Computed values

ωB97M-V/SMD//B3LYP-D4 run on water-induced Sc–O bond scission in aqueous ScCl2(H2O)-OSc(OH)2(H2O) (a molecular model of Sc2O3), hydrolysis in pure water, 3 additional explicit water molecules (remark: this method missed its lab check; includes the metal's uptake of water; the metal may hold too few waters; forms with a further bridge, which can be much lower, were left out) finished: Gibbs energy of the reactant complex relative to the separated reactants (25 °C) = -115.1 kJ/mol, Gibbs energy of the transition state relative to the separated reactants (Sc-O breaks, 25 °C) = -54.7 kJ/mol, Gibbs energy of the product complex relative to the separated reactants (25 °C) = -73.9 kJ/mol
r2SCAN-D4/SMD//B3LYP-D4 run on aqueous hydrolysis of the Si-O bond of SiF2-O in the ring SiF2O(SiH2O) (a cluster model of strained SiO2), assisted by H3PO4, extra explicit waters: 3, etchant: 1 M, mechanism: associative (remark: this method missed its lab check) finished: Gibbs energy of the reactant complex relative to the separated reactants (25 °C) = 25.0 kJ/mol, Gibbs energy of the intermediate relative to the separated reactants (adduct, 25 °C) = -40.5 kJ/mol, Gibbs energy of the product complex relative to the separated reactants (25 °C) = -115.7 kJ/mol
ωB97M-V/C-PCM//B3LYP-D4 run on wet-etch step in which HF in water breaks the Ge-Si bond of the SiGe cluster model Ge(SiH3)(OH)2-SiH3, 2 extra explicit H2O, [etchant] = 1 M, direct route, no adduct (remark: this method missed its lab check) finished: Gibbs energy of the reactant complex relative to the separated reactants (25 °C) = 18.0 kJ/mol, Gibbs energy of the first transition state relative to the separated reactants (Ge-F forms, Ge-Si breaks and 2 H transfers, 25 °C) = 171.1 kJ/mol, Gibbs energy of the intermediate relative to the separated reactants (with the bond broken and a new group on the center, 25 °C) = 156.0 kJ/mol, Gibbs energy of the second transition state relative to the separated reactants (2 H transfers, 25 °C) = 155.4 kJ/mol, Gibbs energy of the product complex relative to the separated reactants (25 °C) = -23.3 kJ/mol
PBE0-D3(BJ)/SMD//B3LYP-D4 run on the aqueous cleavage of the Si-C bond of Si(OH)3-CH2SiH3 (a cluster model of SiC or SiCO) by HF, 6 further explicit waters, etchant at 1 mol/L, dissociative path (remark: this method missed its lab check) finished: Gibbs energy of the reactant complex relative to the separated reactants (25 °C) = 10.4 kJ/mol, Gibbs energy of the first transition state relative to the separated reactants (H transfer, 25 °C) = 146.6 kJ/mol, Gibbs energy of the first intermediate relative to the separated reactants (with the bond whole, 25 °C) = 138.5 kJ/mol, Gibbs energy of the second transition state relative to the separated reactants (Si-C breaks and 2 H transfers, 25 °C) = 154.3 kJ/mol, Gibbs energy of the second intermediate relative to the separated reactants (with the bond broken and nothing in its place, 25 °C) = 124.0 kJ/mol, Gibbs energy of the product complex relative to the separated reactants (25 °C) = -72.1 kJ/mol
PBE0-D3(BJ)/SMD//B3LYP-D4 run on aqueous cleavage of the Ti-N bond of Ti(NH2)3-NHTi(NH2)3 (a cluster model of a nitrogen-rich nitride of Ti) by H3PO4, 3 additional explicit water molecules, 1 M etchant, pathway in which the metal first binds the incoming group (remark: this method missed its lab check; includes the metal's uptake of water; the metal may hold too few waters; forms with a further bridge, which can be much lower, were left out) finished: Gibbs energy of the reactant complex relative to the separated reactants (25 °C) = -436.4 kJ/mol, Gibbs energy of the first transition state relative to the separated reactants (Ti-O forms, 25 °C) = -433.7 kJ/mol, Gibbs energy of the intermediate relative to the separated reactants (with the bond whole and a new group other than water on the metal, 25 °C) = -496.8 kJ/mol, Gibbs energy of the second transition state relative to the separated reactants (Ti-O forms and Ti-N breaks, 25 °C) = -447.6 kJ/mol
ωB97M-V/C-PCM//B3LYP-D4 run on aqueous Si(GeH3)2(OH)-GeH3 + HF + H3O⁺ reaction (Si–Ge cleavage, SiGe cluster model), 3 additional explicit water molecules, 1 M preassociated etchant, associative pathway (remark: this method missed its lab check) finished: Gibbs energy of the reactant complex relative to the separated reactants (25 °C) = 31.9 kJ/mol, Gibbs energy of the first transition state relative to the separated reactants (Si-F forms and H transfer, 25 °C) = 52.4 kJ/mol, Gibbs energy of the first intermediate relative to the separated reactants (adduct, 25 °C) = 56.9 kJ/mol, Gibbs energy of the second transition state relative to the separated reactants (Si-Ge breaks and H transfer, 25 °C) = 127.7 kJ/mol, Gibbs energy of the second intermediate relative to the separated reactants (with the bond broken and a new group on the center, 25 °C) = 105.4 kJ/mol, Gibbs energy of the product complex relative to the separated reactants (25 °C) = -61.3 kJ/mol
PBE0-D3(BJ)/SMD//B3LYP-D4 run on the aqueous cleavage of the Ge-O bond of GeH3-OH by HF, 3 further explicit waters, etchant at 1 mol/L, associative path (remark: this method missed its lab check) finished: Gibbs energy of the reactant complex relative to the separated reactants (25 °C) = 11.9 kJ/mol
ωB97M-V/SMD//B3LYP-D4 run on Si–N bond cleavage in the silicon nitride cluster model Si(NHSiH3)(NH2)2-NHSiH3 by F⁻ with NH4⁺ in aqueous solution, 3 additional explicit water molecules, 1 M preassociated etchant, associative pathway (remark: this method missed its lab check) finished: Gibbs energy of the reactant complex relative to the separated reactants (25 °C) = 22.2 kJ/mol, Gibbs energy of the first transition state relative to the separated reactants (Si-F forms, 25 °C) = 48.2 kJ/mol, Gibbs energy of the first intermediate relative to the separated reactants (adduct, 25 °C) = 37.5 kJ/mol, Gibbs energy of the second transition state relative to the separated reactants (H transfer, 25 °C) = 44.5 kJ/mol, Gibbs energy of the second intermediate relative to the separated reactants (adduct, 25 °C) = 23.9 kJ/mol, Gibbs energy of the third transition state relative to the separated reactants (Si-N breaks, 25 °C) = 33.4 kJ/mol
PBE0-D3(BJ)/SMD//B3LYP-D4 run on rupture by HF in an aqueous medium of the silicon-silicon bond in the SiF3-Si(SiH3)(GeH3)2 cluster used to model SiGe, extra explicit waters: 3, etchant: 1 M, mechanism: associative (remark: this method missed its lab check) finished: Gibbs energy of the reactant complex relative to the separated reactants (25 °C) = 31.7 kJ/mol, Gibbs energy of the first intermediate relative to the separated reactants (adduct, 25 °C) = 10.0 kJ/mol, Gibbs energy of the second transition state relative to the separated reactants (Si-Si breaks, 25 °C) = 86.3 kJ/mol, Gibbs energy of the second intermediate relative to the separated reactants (with the bond broken and a new group on the center, 25 °C) = 79.3 kJ/mol, Gibbs energy of the third transition state relative to the separated reactants (Si-O forms and H transfer, 25 °C) = 78.5 kJ/mol, Gibbs energy of the product complex relative to the separated reactants (25 °C) = -63.5 kJ/mol
PBE0-D3(BJ)/SMD//B3LYP-D4 run on aqueous AlCl2(H2O)-NHAl(OH)2(H2O) + HF + H3O⁺ reaction (Al–N cleavage, AlN cluster model), 1 M pre-complexed etchant, +3 explicit H2O, new metal-ligand bond forms first (remark: this method missed its lab check; includes the metal's uptake of water; the metal may hold too few waters; forms with a further bridge, which can be much lower, were left out) finished: Gibbs energy of the reactant complex relative to the separated reactants (25 °C) = -53.9 kJ/mol, Gibbs energy of the first transition state relative to the separated reactants (Al-F forms, 25 °C) = -28.2 kJ/mol, Gibbs energy of the intermediate relative to the separated reactants (with the bond whole and a new group other than water on the metal, 25 °C) = -65.2 kJ/mol, Gibbs energy of the second transition state relative to the separated reactants (Al-N breaks, 25 °C) = -11.9 kJ/mol, Gibbs energy of the product complex relative to the separated reactants (25 °C) = -123.4 kJ/mol
LC-ωPBE-D3(BJ)/SMD//B3LYP-D4 run on acidic Si–O hydrolysis (cluster: Si(OH)3-OSiH3, model for: SiO2, etchant: aq. H3O⁺), extra explicit waters: 6, etchant: 1 M, mechanism: associative (remark: this method missed its lab check; probably too high, as the hydronium must stay beside the bond) finished: Gibbs energy of the reactant complex relative to the separated reactants (25 °C) = 22.1 kJ/mol, Gibbs energy of the first transition state relative to the separated reactants (Si-O forms, 25 °C) = 65.1 kJ/mol, Gibbs energy of the intermediate relative to the separated reactants (adduct, 25 °C) = 59.2 kJ/mol, Gibbs energy of the second transition state relative to the separated reactants (Si-O breaks and 2 H transfers, 25 °C) = 72.3 kJ/mol, Gibbs energy of the product complex relative to the separated reactants (25 °C) = 39.6 kJ/mol
LC-ωPBE-D3(BJ)/SMD//B3LYP-D4 run on Ga-N bond breaking by F⁻(aq) in GaN modeled as a GaF2(H2O)-NHGa(OH)2(H2O) cluster, 3 additional explicit water molecules, 1 M etchant, pathway in which the metal first binds the incoming group (remark: this method missed its lab check; includes the metal's uptake of water; the metal may hold too few waters; forms with a further bridge, which can be much lower, were left out) finished: Gibbs energy of the reactant complex relative to the separated reactants (25 °C) = 4.9 kJ/mol, Gibbs energy of the first transition state relative to the separated reactants (Ga-F forms, 25 °C) = 12.3 kJ/mol, Gibbs energy of the intermediate relative to the separated reactants (with the bond whole and a new group other than water on the metal, 25 °C) = -3.3 kJ/mol, Gibbs energy of the second transition state relative to the separated reactants (Ga-N breaks, 25 °C) = 56.2 kJ/mol, Gibbs energy of the product complex relative to the separated reactants (25 °C) = -21.3 kJ/mol
ωB97M-V/SMD//B3LYP-D4 run on aqueous-phase HF2⁻ + Si(OH)3-SiH2CH3 step cleaving the Si-Si bond (cluster representation of carbon-doped silicon), extra explicit waters: 3, etchant: 1 M, mechanism: associative (remark: this method missed its lab check) finished: Gibbs energy of the reactant complex relative to the separated reactants (25 °C) = 10.5 kJ/mol, Gibbs energy of the first transition state relative to the separated reactants (Si-F forms and H transfer, 25 °C) = 55.0 kJ/mol, Gibbs energy of the intermediate relative to the separated reactants (adduct, 25 °C) = 26.7 kJ/mol, Gibbs energy of the second transition state relative to the separated reactants (Si-Si breaks and H transfer, 25 °C) = 84.8 kJ/mol, Gibbs energy of the product complex relative to the separated reactants (25 °C) = -111.5 kJ/mol
ωB97M-V/SMD//B3LYP-D4 run on aqueous Ti(OH)3-OTi(OH)3 + HF + H3O⁺ reaction (Ti–O cleavage, TiO2 cluster model), 1 M pre-complexed etchant, +3 explicit H2O, new metal-ligand bond forms first (remark: this method missed its lab check; includes the metal's uptake of water; the metal may hold too few waters; forms with a further bridge, which can be much lower, were left out) finished: Gibbs energy of the reactant complex relative to the separated reactants (25 °C) = -46.8 kJ/mol, Gibbs energy of the first transition state relative to the separated reactants (Ti-F forms and H transfer, 25 °C) = -33.2 kJ/mol, Gibbs energy of the intermediate relative to the separated reactants (with the bond whole and a new group other than water on the metal, 25 °C) = -88.8 kJ/mol, Gibbs energy of the product complex relative to the separated reactants (25 °C) = -51.4 kJ/mol
ωB97M-V/SMD//B3LYP-D4 run on aqueous Si-Si bond oxidation by H2O2 with added HF in the Si(SiH3)2F-SiH3 cluster used to model silicon, +3 explicit H2O, [preassociated etchant] = 1 M, stepwise oxidation (remark: this method missed its lab check) finished: Gibbs energy of the reactant complex relative to the separated reactants (25 °C) = 20.2 kJ/mol, Gibbs energy of the first transition state relative to the separated reactants (Si-O forms and H transfer, 25 °C) = 49.0 kJ/mol, Gibbs energy of the intermediate relative to the separated reactants (adduct, 25 °C) = 48.0 kJ/mol, Gibbs energy of the second transition state relative to the separated reactants (Si-O forms, Si-Si breaks, O-O breaks and 3 H transfers, 25 °C) = 87.8 kJ/mol, Gibbs energy of the product complex relative to the separated reactants (25 °C) = -501.9 kJ/mol
LC-ωPBE-D3(BJ)/SMD//B3LYP-D4 run on Ge–O bond cleavage in Ge(OGeH3)(OH)2-OGeH3 (a cluster model of GeO2) by HF2⁻ in aqueous solution, extra explicit waters: 3, etchant: 1 M, mechanism: associative (remark: this method missed its lab check) finished: Gibbs energy of the reactant complex relative to the separated reactants (25 °C) = 22.5 kJ/mol, Gibbs energy of the first transition state relative to the separated reactants (Ge-F forms, 25 °C) = 39.4 kJ/mol, Gibbs energy of the first intermediate relative to the separated reactants (adduct, 25 °C) = 17.8 kJ/mol, Gibbs energy of the second transition state relative to the separated reactants (H transfer, 25 °C) = 33.6 kJ/mol, Gibbs energy of the second intermediate relative to the separated reactants (adduct, 25 °C) = 22.0 kJ/mol, Gibbs energy of the third transition state relative to the separated reactants (Ge-O breaks, 25 °C) = 37.9 kJ/mol